Simulation summary

aqueous [Cd(SO4)(OH)(H2O)3]⁻, distorted trigonal bipyramidal, singlet, ligand bound by 1 sulfuryl O; ligand, in any protonation state: sulfate by ωB97M-V/SMD//B3LYP-D4 with no outer waters => IAO partial charge of Cd 1.56 e, IAO charge on the SO4 ligand -1.73 e, mean IAO partial charge on the H₂O ligands 0.00 e, intrinsic atomic orbital (IAO) charge of the hydroxo ligand -0.82 e, IAO partial charge of the most positively charged hydrogen atom 0.428 e